First-principles data

* In-Ga-Zn oxide (amorphous, 4:1:1 metal atomic ratio), O atom (bonded to 4 In; 3.94 Å from the defect) at an O vacancy with one H 4.0 Å away (charge -1; as H on metal; the missing O was bonded to 4 In; the metals nearest to the vacant site are In at 1.7 Å, In at 1.9 Å, In at 2.0 Å, Zn at 3.7 Å and Ga at 3.8 Å): r²SCAN (remark: such values missed their lab check; a learned potential made the glass; metals trap two of the electrons, and in HSE06 such forms are almost never as stable as charge +1) ¹⁷O quadrupolar coupling constant C_Q -1.74 MHz, quadrupolar asymmetry 0.80